Computed values

| formula | space group | case | experimental value | method | maximum atom-resolved spin moment [μB] |
|---|---|---|---|---|---|
| nickel oxide | No. 166 | - | ordered moment = 2 μB (rhombohedral, for Ni, neutron diffraction) | LDA | 1.162 |
| MnTa2O6 | P42/mnm | - | - | r²SCAN | 4.360 |
| CoHf3O4F6 | No. 225 | - | - | PBE+U | 2.790 |
| cubic spinel cadmium chromite | - | ferromagnetic | - | PBE+U | 2.552 |